Relaxed structures from a DFT study of P on C's site at the C core of the basal 30° Shockley partial in SiC (P63mc)

They can include metastable forms and reference structures, such as a clean host or a free molecule. Learned potentials proposed many of the starting structures, and made any amorphous part.

The defect in the dipole's cell (C447PSi448, charge -1), relaxed in r2SCAN:
896
Lattice="19.1785 -20.1684 -0.681 18.2296 20.1684 0.7312 0 0 12.3107" pbc="T T T"
C 19.063 -2.835 0.15
Si 20.825 -2.199 0.126
C 15.43 -0.332 0.053
C 17.262 -17.957 0.192
Si 20.824 -17.33 0.197
C 20.878 -15.439 0.25
C 20.903 -5.354 0.238
Si 19.111 -4.729 0.224
C 24.437 -2.8 0.181
Si 15.502 -2.221 0.177
Si 26.211 -2.137 0.194
C 15.547 -15.435 0.285
Si 19.106 -14.807 0.26
C 19.137 -12.912 0.29
C 24.49 -12.912 0.314
Si 15.583 -12.289 0.323
Si 20.921 -12.287 0.291
C 15.594 -10.406 0.321
C 20.932 -10.396 0.301
Si 17.37 -9.773 0.3
Si 22.714 -9.76 0.322
C 17.367 -7.881 0.281
C 22.709 -7.86 0.315
Si 15.587 -7.263 0.296
Si 20.921 -7.243 0.281
C 15.571 -5.38 0.266
Si 13.789 -4.761 0.305
Si 24.477 -4.696 0.275
C 13.755 -2.873 0.255
C 13.804 -12.905 0.363
C 10.258 -10.392 0.428
C 26.287 -10.401 0.383
Si 12.038 -9.774 0.375
Si 28.071 -9.769 0.449
C 12.036 -7.895 0.356
Si 10.257 -7.28 0.418
Si 26.286 -7.212 0.39
C 10.257 -5.406 0.435
C 26.283 -5.3 0.357
C 28.068 -7.856 0.476
Si 8.473 -4.794 0.516
Si 29.896 -4.7 0.542
Si 10.263 -2.454 0.491
C 31.673 -5.352 0.596
C 8.471 -2.919 0.578
C 29.939 -2.802 0.602
C 3.215 -2.842 0.671
Si 4.997 -2.216 0.659
Si 31.751 -2.193 0.689
C 5.061 -0.32 0.749
Si 8.386 0.364 0.738
C 31.876 -0.298 0.837
Si 3.312 0.315 0.776
Si 35.413 0.321 0.839
Si 30.14 0.343 0.909
C 3.41 2.208 0.876
Si 6.996 2.844 0.947
C 8.761 2.202 0.999
C 30.2 2.242 1.024
Si 33.734 2.845 0.961
C 7.059 4.724 0.999
Si 5.283 5.358 0.966
Si 7.108 7.863 1.04
P 10.308 -0.371 1.052
Si 28.479 2.972 1.14
Si 10.695 5.293 1.12
Si 32.014 5.374 1.068
C 10.689 7.212 1.122
C 28.489 4.827 1.162
Si 26.709 5.422 1.239
C 26.708 7.298 1.231
Si 12.473 7.85 1.203
Si 28.487 7.905 1.172
C 12.465 9.753 1.214
Si 24.927 10.402 1.229
C 24.929 12.282 1.227
Si 12.473 12.921 1.247
C 25.002 2.253 1.312
Si 12.532 2.786 1.345
C 12.501 4.687 1.252
C 23.185 4.754 1.319
Si 16.079 5.348 1.321
Si 21.406 5.373 1.339
C 16.054 7.246 1.279
C 21.385 7.266 1.307
Si 17.829 7.875 1.301
Si 23.154 7.898 1.283
C 17.819 9.765 1.291
C 23.15 9.777 1.267
Si 14.249 10.388 1.26
Si 19.597 10.4 1.293
C 14.253 12.29 1.281
C 19.603 12.293 1.302
Si 17.828 12.915 1.31
Si 23.16 12.912 1.273
C 17.851 14.804 1.342
C 23.174 14.795 1.306
Si 16.08 15.437 1.34
Si 21.41 15.434 1.342
Si 25.078 0.353 1.434
C 14.362 2.185 1.411
C 19.717 2.216 1.422
Si 17.926 2.836 1.419
Si 23.227 2.866 1.368
C 17.87 4.727 1.352
C 16.127 17.333 1.402
Si 17.917 17.964 1.42
C 23.35 -0.297 1.521
Si 19.819 0.32 1.526
C 17.991 19.859 1.499
C 18.077 -0.322 1.563
Si 14.545 0.285 1.597
C 19.919 -17.957 1.722
Si 18.158 -17.328 1.74
C 16.408 -2.85 1.72
C 21.738 -2.823 1.689
Si 18.16 -2.21 1.676
Si 23.506 -2.182 1.685
C 12.839 -0.372 1.675
C 18.208 -15.438 1.794
Si 16.441 -14.805 1.823
Si 21.78 -14.808 1.8
C 21.811 -12.91 1.829
Si 18.249 -12.289 1.834
C 18.26 -10.403 1.838
Si 20.039 -9.767 1.837
C 14.708 -7.896 1.845
C 20.035 -7.872 1.822
Si 18.252 -7.254 1.813
C 18.234 -5.367 1.775
C 23.586 -5.334 1.816
Si 16.449 -4.741 1.787
Si 21.787 -4.718 1.771
C 27.209 -2.722 1.814
Si 12.882 -2.256 1.808
C 16.468 -12.914 1.853
Si 12.923 -12.276 1.913
Si 23.6 -12.288 1.852
C 12.93 -10.401 1.905
C 23.608 -10.392 1.869
Si 14.708 -9.779 1.866
Si 25.393 -9.759 1.913
C 25.389 -7.847 1.918
Si 12.93 -7.286 1.883
Si 23.6 -7.23 1.859
C 12.929 -5.418 1.868
Si 27.193 -4.655 1.902
Si 9.365 -9.775 1.975
C 9.363 -7.901 1.964
Si 7.589 -7.279 2.03
Si 28.966 -7.225 2.032
C 28.977 -5.319 2.05
Si 11.155 -4.823 1.984
C 11.149 -2.965 2.032
C 7.592 -5.408 2.06
Si 5.833 -4.749 2.116
Si 29.052 -2.16 2.143
Si 32.581 -4.724 2.159
C 5.853 -2.859 2.181
C 32.629 -2.826 2.227
Si 2.343 -2.207 2.222
Si 7.629 -2.245 2.151
Si 34.427 -2.202 2.267
C 2.407 -0.311 2.298
C 7.65 -0.346 2.297
Si 0.656 0.32 2.318
Si 5.925 0.304 2.332
Si 27.637 0.551 2.345
C 34.513 -0.307 2.366
Si 32.757 0.329 2.402
Si 4.316 2.835 2.438
C 29.273 -0.294 2.454
C 6.083 2.197 2.455
C 32.84 2.219 2.495
C 4.376 4.727 2.49
Si 9.761 2.732 2.619
Si 31.089 2.861 2.565
C 9.782 4.653 2.626
C 31.122 4.749 2.613
Si 7.991 5.317 2.562
C 8.004 7.228 2.586
C 27.621 2.369 2.703
Si 29.368 5.419 2.693
C 29.376 7.294 2.703
Si 9.792 7.848 2.652
C 9.787 9.756 2.678
Si 11.569 10.391 2.743
Si 25.853 2.919 2.822
C 25.828 4.791 2.796
Si 13.396 5.325 2.794
Si 24.055 5.398 2.842
C 13.377 7.231 2.756
C 18.723 7.256 2.846
C 24.043 7.282 2.82
Si 15.155 7.864 2.807
Si 20.495 7.885 2.844
Si 25.817 7.905 2.777
C 15.145 9.758 2.804
C 20.487 9.771 2.83
C 25.815 9.777 2.76
Si 16.926 10.393 2.828
Si 22.263 10.404 2.811
C 11.57 12.3 2.771
C 16.932 12.291 2.843
C 22.268 12.292 2.815
Si 15.153 12.914 2.83
Si 20.496 12.916 2.842
C 11.594 2.127 2.864
C 22.364 2.23 2.926
Si 15.248 2.82 2.94
Si 20.584 2.848 2.947
C 15.196 4.713 2.861
C 20.532 4.737 2.889
Si 18.748 5.361 2.884
C 15.177 14.807 2.863
C 20.515 14.802 2.874
Si 18.748 15.436 2.891
C 18.789 17.33 2.949
C 26.058 -0.247 2.988
Si 22.455 0.336 3.041
C 17.054 2.207 2.968
C 15.462 -0.339 3.135
C 20.714 -0.311 3.086
Si 17.184 0.31 3.09
C 19.063 -2.836 3.231
Si 20.823 -2.199 3.207
Si 11.722 0.205 3.18
C 17.261 -17.956 3.27
Si 20.82 -17.328 3.276
C 20.876 -15.438 3.329
Si 19.105 -14.807 3.338
C 15.581 -5.386 3.344
C 20.903 -5.354 3.317
Si 19.112 -4.73 3.303
C 13.781 -2.885 3.334
C 24.453 -2.787 3.258
Si 15.519 -2.226 3.256
Si 26.239 -2.118 3.278
C 15.548 -15.435 3.362
C 13.804 -12.906 3.441
C 19.136 -12.912 3.368
C 24.495 -12.919 3.392
Si 15.584 -12.29 3.401
Si 20.921 -12.287 3.37
C 15.595 -10.409 3.4
C 20.931 -10.397 3.379
Si 17.371 -9.774 3.378
Si 22.713 -9.762 3.401
C 12.037 -7.904 3.434
C 17.37 -7.884 3.359
C 22.708 -7.861 3.394
Si 15.591 -7.267 3.374
Si 20.921 -7.244 3.36
C 26.285 -5.3 3.433
Si 13.802 -4.771 3.384
Si 24.483 -4.69 3.353
C 10.256 -10.393 3.506
C 26.287 -10.402 3.461
Si 12.038 -9.78 3.453
Si 28.071 -9.769 3.527
Si 10.251 -7.303 3.497
Si 26.287 -7.212 3.467
C 10.247 -5.446 3.512
C 28.068 -7.856 3.552
Si 8.479 -4.793 3.594
Si 29.894 -4.701 3.625
Si 10.241 -2.335 3.618
C 31.672 -5.352 3.674
C 8.472 -2.918 3.657
C 3.206 -2.845 3.748
C 29.935 -2.804 3.692
Si 4.982 -2.217 3.739
Si 31.746 -2.188 3.774
C 5.021 -0.322 3.836
C 31.857 -0.294 3.933
Si 3.29 0.317 3.857
Si 8.566 0.256 3.879
Si 35.414 0.321 3.916
Si 30.1 0.352 4.004
C 3.404 2.209 3.957
Si 7.02 2.803 4.029
Si 33.733 2.846 4.038
Si 5.291 5.346 4.045
C 8.798 2.137 4.089
C 30.203 2.24 4.108
C 7.073 4.699 4.078
Si 32.015 5.374 4.146
Si 7.109 7.861 4.119
C 10.196 -0.524 4.199
Si 28.474 2.928 4.227
C 28.485 4.803 4.244
Si 10.698 5.291 4.195
C 10.69 7.211 4.199
C 12.501 4.679 4.317
Si 26.711 5.415 4.317
C 26.708 7.294 4.309
Si 12.473 7.85 4.279
Si 28.486 7.906 4.25
C 12.465 9.753 4.291
C 23.15 9.777 4.344
Si 14.249 10.388 4.337
Si 24.927 10.4 4.308
C 24.928 12.28 4.307
Si 12.472 12.921 4.325
C 25.002 2.262 4.387
Si 12.531 2.772 4.398
Si 23.228 2.866 4.443
C 17.87 4.726 4.43
C 23.184 4.754 4.396
Si 16.079 5.347 4.398
Si 21.406 5.374 4.416
C 16.055 7.245 4.356
C 21.385 7.266 4.385
Si 17.829 7.875 4.379
Si 23.154 7.898 4.361
C 17.819 9.765 4.369
Si 19.597 10.399 4.37
C 14.253 12.29 4.359
C 19.603 12.292 4.38
Si 17.828 12.914 4.387
Si 23.159 12.91 4.351
C 17.851 14.804 4.42
C 23.17 14.792 4.384
Si 16.08 15.437 4.417
Si 21.406 15.432 4.42
Si 25.118 0.37 4.495
C 14.362 2.184 4.477
C 19.716 2.216 4.501
Si 17.925 2.836 4.497
C 16.127 17.332 4.478
Si 17.916 17.964 4.498
C 18.075 -0.322 4.65
C 23.371 -0.289 4.583
Si 14.532 0.284 4.632
Si 19.817 0.32 4.61
C 17.99 19.859 4.576
C 12.836 -0.379 4.689
C 19.917 -17.957 4.802
Si 18.157 -17.328 4.819
Si 21.789 -4.717 4.848
C 16.41 -2.85 4.805
C 21.742 -2.82 4.765
Si 18.161 -2.21 4.758
Si 23.511 -2.174 4.758
C 18.207 -15.438 4.872
Si 16.44 -14.805 4.902
Si 21.783 -14.809 4.878
C 16.467 -12.914 4.933
C 21.813 -12.911 4.907
Si 18.248 -12.29 4.912
Si 23.604 -12.293 4.93
C 18.26 -10.403 4.917
C 23.609 -10.395 4.947
Si 14.709 -9.78 4.944
Si 20.039 -9.768 4.915
C 14.711 -7.9 4.922
C 20.035 -7.873 4.901
Si 18.252 -7.254 4.892
Si 23.6 -7.23 4.935
C 12.936 -5.43 4.942
C 18.235 -5.368 4.855
C 23.587 -5.335 4.891
Si 16.45 -4.742 4.867
C 27.2 -2.732 4.895
Si 12.882 -2.264 4.867
Si 12.923 -12.276 4.991
C 12.93 -10.402 4.984
Si 25.394 -9.76 4.991
C 9.361 -7.905 5.048
C 25.39 -7.847 4.996
Si 12.934 -7.292 4.96
Si 11.159 -4.846 5.028
Si 27.191 -4.659 4.98
C 11.174 -3.022 5.039
Si 9.364 -9.777 5.057
Si 7.589 -7.277 5.108
Si 28.966 -7.227 5.11
C 7.591 -5.405 5.136
C 28.974 -5.322 5.128
Si 5.83 -4.752 5.193
Si 32.582 -4.725 5.236
Si 7.606 -2.245 5.221
Si 29.023 -2.149 5.221
C 5.84 -2.866 5.255
C 32.634 -2.829 5.303
Si 2.34 -2.207 5.302
Si 34.43 -2.202 5.344
C 7.601 -0.356 5.34
C 2.4 -0.312 5.383
C 34.521 -0.307 5.442
Si 0.651 0.32 5.4
Si 5.913 0.301 5.394
C 29.162 -0.263 5.514
Si 32.769 0.33 5.471
C 6.087 2.19 5.533
Si 4.322 2.832 5.516
C 32.843 2.22 5.573
Si 31.093 2.863 5.639
C 4.38 4.723 5.568
Si 8.001 5.306 5.638
Si 9.796 2.724 5.689
C 9.794 4.647 5.701
C 31.124 4.751 5.691
C 8.007 7.222 5.662
Si 9.793 7.846 5.729
C 27.592 2.373 5.776
Si 29.37 5.421 5.763
C 13.376 7.228 5.831
C 29.376 7.295 5.778
C 9.787 9.755 5.755
C 25.814 9.776 5.839
Si 11.569 10.39 5.821
C 11.57 12.299 5.848
C 10.24 -0.53 5.924
C 11.641 2.146 5.936
Si 25.839 2.929 5.897
C 15.194 4.711 5.936
C 25.822 4.798 5.876
Si 13.393 5.321 5.865
Si 24.051 5.401 5.92
C 18.723 7.256 5.924
C 24.041 7.284 5.898
Si 15.154 7.863 5.883
Si 20.495 7.885 5.922
Si 25.817 7.904 5.854
C 15.144 9.758 5.882
C 20.487 9.771 5.908
Si 16.926 10.393 5.905
Si 22.263 10.404 5.889
C 16.932 12.29 5.921
C 22.268 12.292 5.894
Si 15.153 12.913 5.908
Si 20.496 12.916 5.92
C 15.178 14.806 5.94
C 25.952 -0.285 6.044
C 17.047 2.206 6.045
C 22.368 2.23 6.004
Si 15.242 2.817 6.012
Si 20.585 2.848 6.025
C 20.532 4.737 5.967
Si 18.749 5.361 5.962
C 20.514 14.802 5.953
Si 18.747 15.436 5.969
C 18.787 17.33 6.028
Si 22.467 0.336 6.111
Si 27.592 0.555 6.14
C 15.422 -0.334 6.208
C 20.722 -0.311 6.162
Si 11.881 0.247 6.159
Si 17.161 0.309 6.166
C 17.26 -17.957 6.349
C 19.065 -2.836 6.31
C 24.437 -2.8 6.337
Si 15.505 -2.221 6.333
Si 20.827 -2.199 6.285
Si 26.211 -2.137 6.349
Si 20.823 -17.33 6.353
C 15.547 -15.435 6.441
C 20.878 -15.439 6.406
Si 19.107 -14.808 6.416
C 19.137 -12.913 6.446
Si 20.923 -12.289 6.447
C 17.367 -7.882 6.437
Si 20.922 -7.244 6.437
C 15.574 -5.382 6.421
C 20.904 -5.354 6.395
Si 19.113 -4.73 6.381
Si 24.477 -4.696 6.431
C 13.765 -2.874 6.413
C 13.804 -12.905 6.52
C 24.499 -12.926 6.469
Si 15.583 -12.289 6.48
C 15.594 -10.407 6.48
C 20.932 -10.397 6.457
C 26.288 -10.403 6.538
Si 12.038 -9.777 6.531
Si 17.37 -9.773 6.456
Si 22.714 -9.762 6.478
C 12.036 -7.899 6.512
C 22.709 -7.861 6.471
Si 15.588 -7.264 6.451
Si 26.287 -7.212 6.546
C 26.284 -5.3 6.512
Si 13.793 -4.761 6.46
Si 10.265 -2.325 6.518
C 10.257 -10.394 6.586
Si 28.071 -9.77 6.604
C 28.068 -7.856 6.631
Si 10.253 -7.292 6.575
C 10.251 -5.43 6.581
Si 8.485 -4.78 6.664
Si 29.896 -4.7 6.697
C 8.489 -2.905 6.712
C 31.673 -5.352 6.751
C 3.208 -2.845 6.827
C 29.939 -2.802 6.758
Si 4.987 -2.217 6.816
Si 31.752 -2.193 6.845
Si 8.67 0.224 6.81
C 5.029 -0.324 6.91
Si 3.298 0.315 6.937
C 31.877 -0.298 6.992
Si 35.411 0.321 6.997
C 3.408 2.207 7.034
Si 30.14 0.343 7.065
Si 7.048 2.779 7.101
Si 33.733 2.845 7.117
Si 5.301 5.336 7.122
C 8.844 2.109 7.153
C 30.2 2.242 7.18
C 7.086 4.683 7.153
Si 32.014 5.374 7.225
Si 7.111 7.858 7.196
Si 28.479 2.972 7.296
C 28.489 4.827 7.318
Si 10.699 5.292 7.273
C 10.69 7.212 7.276
Si 28.487 7.904 7.329
C 12.504 4.689 7.397
Si 26.709 5.421 7.395
C 16.054 7.245 7.433
C 26.708 7.297 7.387
Si 12.473 7.85 7.355
Si 23.154 7.898 7.439
C 12.465 9.753 7.368
C 17.819 9.765 7.447
C 23.15 9.777 7.423
Si 14.249 10.388 7.415
Si 19.597 10.399 7.448
Si 24.927 10.401 7.386
C 14.253 12.29 7.437
C 24.929 12.281 7.385
Si 12.473 12.921 7.402
Si 23.159 12.911 7.43
C 25.002 2.253 7.468
Si 12.536 2.789 7.482
Si 23.228 2.866 7.524
C 17.869 4.726 7.507
C 23.185 4.754 7.475
Si 16.078 5.347 7.474
Si 21.406 5.374 7.494
C 21.385 7.265 7.463
Si 17.828 7.875 7.456
C 19.603 12.292 7.458
Si 17.827 12.915 7.465
C 17.85 14.804 7.498
C 23.172 14.792 7.463
Si 16.079 15.437 7.496
Si 21.408 15.432 7.498
Si 25.079 0.353 7.59
C 14.358 2.19 7.558
C 19.714 2.216 7.577
Si 17.923 2.835 7.572
C 16.126 17.333 7.558
Si 17.915 17.964 7.578
C 18.069 -0.322 7.719
C 23.352 -0.297 7.678
Si 14.485 0.292 7.713
Si 19.815 0.32 7.683
C 17.987 19.859 7.658
C 21.739 -2.823 7.846
Si 18.156 -2.211 7.834
Si 23.507 -2.182 7.841
C 12.742 -0.353 7.772
C 19.919 -17.958 7.878
Si 18.158 -17.328 7.896
C 18.208 -15.439 7.949
C 18.232 -5.366 7.932
Si 16.446 -4.739 7.943
Si 21.788 -4.718 7.927
C 16.402 -2.848 7.88
Si 12.845 -2.237 7.937
Si 16.441 -14.805 7.979
Si 21.787 -14.813 7.954
C 16.468 -12.913 8.01
C 21.815 -12.914 7.984
Si 18.249 -12.289 7.99
Si 23.605 -12.294 8.006
C 18.26 -10.402 7.994
C 23.609 -10.396 8.023
Si 14.705 -9.774 8.021
Si 20.039 -9.767 7.992
C 14.702 -7.888 8
C 20.033 -7.872 7.978
Si 12.922 -7.272 8.036
Si 18.25 -7.253 7.969
Si 23.6 -7.23 8.014
C 12.913 -5.398 8.018
C 23.587 -5.335 7.972
C 27.209 -2.722 7.969
Si 12.923 -12.275 8.07
C 12.929 -10.399 8.063
Si 9.365 -9.771 8.134
Si 25.394 -9.761 8.068
C 9.364 -7.897 8.125
C 25.39 -7.848 8.074
Si 11.136 -4.775 8.091
Si 27.193 -4.655 8.057
C 11.114 -2.901 8.083
Si 7.591 -7.27 8.184
Si 28.967 -7.226 8.187
C 7.598 -5.397 8.211
C 28.977 -5.319 8.205
Si 5.838 -4.746 8.268
Si 32.58 -4.724 8.315
C 5.862 -2.858 8.327
Si 7.647 -2.237 8.287
Si 29.052 -2.16 8.298
C 32.629 -2.826 8.383
Si 2.344 -2.207 8.38
Si 34.427 -2.202 8.424
C 7.713 -0.355 8.361
Si 5.978 0.291 8.435
C 2.405 -0.312 8.46
C 34.512 -0.307 8.524
Si 0.656 0.319 8.478
Si 27.637 0.551 8.501
C 29.274 -0.294 8.609
Si 32.757 0.329 8.558
C 6.105 2.182 8.604
Si 4.334 2.824 8.588
C 4.385 4.718 8.645
C 32.839 2.219 8.651
Si 31.089 2.861 8.721
Si 8.003 5.304 8.715
C 8.007 7.221 8.74
Si 9.797 2.716 8.768
C 9.794 4.646 8.778
C 31.122 4.749 8.769
Si 29.368 5.419 8.849
Si 9.793 7.846 8.806
C 9.787 9.755 8.833
C 27.621 2.369 8.859
Si 13.396 5.331 8.943
C 13.377 7.234 8.909
C 29.376 7.295 8.859
Si 25.818 7.905 8.933
C 25.816 9.778 8.916
Si 11.57 10.39 8.898
C 11.57 12.299 8.926
C 11.639 2.166 9.019
Si 25.853 2.919 8.978
C 15.194 4.714 9.014
C 20.531 4.737 9.044
C 25.828 4.792 8.952
Si 18.747 5.36 9.039
Si 24.055 5.398 8.998
C 18.723 7.256 9.002
C 24.044 7.283 8.975
Si 15.155 7.865 8.961
Si 20.494 7.885 8.999
C 15.145 9.759 8.96
C 20.487 9.771 8.985
Si 16.926 10.394 8.983
Si 22.263 10.405 8.967
C 16.932 12.291 8.999
C 22.268 12.292 8.972
Si 15.152 12.914 8.986
Si 20.496 12.916 8.998
C 15.177 14.806 9.018
C 20.515 14.802 9.031
Si 18.748 15.436 9.047
C 26.059 -0.247 9.143
C 17.048 2.206 9.121
C 22.363 2.23 9.081
Si 15.245 2.821 9.09
Si 20.582 2.848 9.102
C 18.79 17.33 9.106
C 20.711 -0.312 9.24
Si 17.158 0.309 9.234
Si 22.454 0.335 9.196
C 15.415 -0.334 9.27
Si 11.798 0.268 9.287
C 17.261 -17.957 9.425
Si 20.826 -17.332 9.428
C 19.061 -2.835 9.386
C 24.454 -2.788 9.413
Si 15.493 -2.222 9.405
Si 20.822 -2.199 9.362
Si 26.24 -2.118 9.433
C 15.548 -15.435 9.517
C 20.879 -15.44 9.482
Si 19.108 -14.808 9.492
C 19.137 -12.913 9.523
C 24.497 -12.922 9.548
Si 20.922 -12.288 9.523
C 20.932 -10.397 9.534
Si 17.369 -9.771 9.533
C 17.364 -7.88 9.514
C 22.708 -7.861 9.548
Si 15.584 -7.259 9.528
Si 20.921 -7.244 9.515
C 15.567 -5.376 9.498
C 20.902 -5.354 9.473
Si 13.784 -4.752 9.534
Si 19.11 -4.729 9.458
Si 24.483 -4.69 9.508
C 13.743 -2.863 9.483
C 13.805 -12.905 9.597
Si 15.583 -12.288 9.556
C 15.593 -10.404 9.555
C 26.287 -10.402 9.616
Si 12.037 -9.772 9.608
Si 22.714 -9.762 9.554
C 12.035 -7.892 9.588
Si 10.256 -7.274 9.647
Si 26.287 -7.212 9.622
C 26.286 -5.3 9.588
C 10.234 -0.472 9.591
C 10.257 -10.39 9.663
Si 28.071 -9.77 9.682
C 28.068 -7.856 9.708
C 10.255 -5.403 9.653
Si 8.485 -4.769 9.744
Si 10.241 -2.252 9.655
C 31.672 -5.352 9.83
Si 29.894 -4.701 9.78
C 8.483 -2.899 9.803
C 29.935 -2.805 9.848
C 3.218 -2.842 9.903
Si 5.002 -2.218 9.887
Si 31.746 -2.188 9.93
Si 8.666 0.251 9.934
C 5.063 -0.324 9.965
Si 3.316 0.313 10.002
C 31.856 -0.294 10.089
Si 35.415 0.321 10.073
C 3.414 2.205 10.107
Si 30.1 0.352 10.16
C 8.821 2.138 10.235
Si 7.04 2.795 10.176
Si 33.734 2.846 10.194
C 7.079 4.694 10.231
Si 5.297 5.342 10.199
C 30.202 2.24 10.264
Si 10.698 5.295 10.349
Si 32.015 5.375 10.301
Si 7.11 7.86 10.272
Si 28.474 2.929 10.383
C 28.485 4.803 10.399
C 10.69 7.213 10.354
Si 12.473 7.85 10.434
Si 28.487 7.908 10.406
C 12.465 9.753 10.446
C 25.002 2.262 10.542
Si 12.547 2.811 10.548
C 12.508 4.702 10.474
Si 26.712 5.417 10.473
C 16.053 7.246 10.512
C 21.385 7.266 10.54
C 26.709 7.295 10.465
Si 17.828 7.875 10.534
Si 23.154 7.899 10.516
C 17.819 9.765 10.524
C 23.15 9.778 10.5
Si 14.249 10.388 10.493
Si 19.597 10.399 10.526
Si 24.928 10.403 10.462
C 14.253 12.29 10.514
C 19.603 12.293 10.536
C 24.93 12.283 10.46
Si 12.472 12.921 10.48
Si 17.828 12.915 10.543
Si 23.16 12.914 10.507
C 23.175 14.796 10.539
Si 25.117 0.37 10.65
C 14.367 2.194 10.637
Si 23.228 2.867 10.598
C 17.868 4.726 10.585
C 23.184 4.755 10.552
Si 16.077 5.347 10.553
Si 21.406 5.374 10.571
C 17.851 14.804 10.576
Si 16.08 15.437 10.573
Si 21.411 15.434 10.574
C 16.128 17.332 10.634
C 23.37 -0.289 10.737
C 19.713 2.216 10.655
Si 17.922 2.835 10.652
Si 17.917 17.964 10.654
C 17.991 19.859 10.734
C 12.816 -0.357 10.84
C 18.062 -0.321 10.795
Si 14.532 0.296 10.794
Si 19.81 0.32 10.759
C 21.742 -2.82 10.919
Si 18.153 -2.21 10.909
Si 23.511 -2.174 10.912
C 19.922 -17.959 10.955
Si 18.159 -17.329 10.973
C 18.209 -15.439 11.026
Si 21.782 -14.81 11.031
Si 18.249 -7.252 11.046
C 18.229 -5.365 11.009
C 23.587 -5.335 11.046
Si 16.443 -4.738 11.02
Si 21.789 -4.716 11.003
C 16.396 -2.846 10.954
Si 12.857 -2.24 11.03
Si 16.441 -14.805 11.057
C 16.468 -12.913 11.087
C 21.812 -12.911 11.061
Si 12.923 -12.274 11.145
Si 18.249 -12.289 11.066
Si 23.601 -12.289 11.082
C 12.929 -10.398 11.139
C 18.26 -10.402 11.071
C 23.608 -10.392 11.1
Si 14.705 -9.774 11.099
Si 20.038 -9.767 11.069
Si 25.394 -9.759 11.145
C 14.703 -7.889 11.078
C 20.033 -7.872 11.055
Si 12.924 -7.274 11.115
Si 23.6 -7.23 11.09
C 12.917 -5.401 11.097
Si 27.191 -4.659 11.135
C 27.2 -2.732 11.05
Si 9.367 -9.767 11.21
C 9.367 -7.889 11.199
C 25.39 -7.846 11.151
Si 11.143 -4.788 11.177
C 11.122 -2.917 11.192
Si 7.591 -7.272 11.26
Si 28.966 -7.227 11.266
C 7.596 -5.401 11.287
C 28.974 -5.323 11.284
Si 5.837 -4.746 11.347
Si 32.582 -4.725 11.391
C 5.861 -2.857 11.411
Si 7.641 -2.239 11.369
Si 29.022 -2.149 11.377
C 32.634 -2.829 11.458
Si 2.349 -2.207 11.455
Si 34.43 -2.202 11.5
C 2.419 -0.311 11.532
C 7.676 -0.343 11.455
Si 5.947 0.301 11.517
C 34.52 -0.307 11.598
Si 0.662 0.319 11.553
Si 32.769 0.33 11.627
C 29.161 -0.263 11.67
C 6.091 2.194 11.681
C 32.843 2.22 11.728
Si 4.323 2.832 11.665
C 4.379 4.724 11.722
Si 9.775 2.73 11.837
Si 31.093 2.863 11.795
C 31.124 4.751 11.846
Si 7.996 5.314 11.792
C 8.006 7.227 11.817
C 27.592 2.373 11.932
C 9.791 4.652 11.858
Si 29.37 5.421 11.918
C 29.377 7.296 11.933
Si 9.793 7.848 11.884
C 9.787 9.756 11.911
C 25.822 4.798 12.031
Si 13.394 5.326 12.028
C 13.376 7.231 11.991
Si 15.154 7.864 12.04
Si 25.818 7.907 12.009
C 15.144 9.758 12.037
C 25.817 9.78 11.993
Si 11.57 10.39 11.976
Si 22.263 10.405 12.044
C 11.57 12.299 12.004
C 22.269 12.293 12.048
C 11.652 2.19 12.082
Si 25.839 2.93 12.052
C 15.193 4.714 12.095
C 20.532 4.737 12.121
Si 18.748 5.36 12.117
Si 24.052 5.402 12.075
C 18.723 7.256 12.079
C 24.043 7.286 12.053
Si 20.495 7.885 12.077
C 20.487 9.771 12.063
Si 16.926 10.393 12.061
C 16.932 12.29 12.076
Si 15.153 12.913 12.064
Si 20.496 12.917 12.075
C 15.178 14.806 12.096
C 20.517 14.803 12.108
Si 18.749 15.437 12.124
C 25.952 -0.285 12.199
C 17.049 2.206 12.203
C 22.367 2.23 12.158
Si 15.244 2.821 12.175
Si 20.584 2.847 12.179
C 18.792 17.331 12.183
C 20.719 -0.311 12.313
Si 12.012 0.344 12.332
Si 17.167 0.31 12.321
Si 22.465 0.336 12.264
Si 27.591 0.555 12.295
